Zn2GeSiN4 (I-42m) was studied in r2SCAN+SOC, where its computed smallest valence-to-conduction band gap at the same k-point equals 2.284 eV.
Bi₂TlO₄F (C2/m) (on the lattice of Bi2InO4F) was studied in TASK, where its computed smallest valence-to-conduction band gap at the same k-point equals 2.615 eV.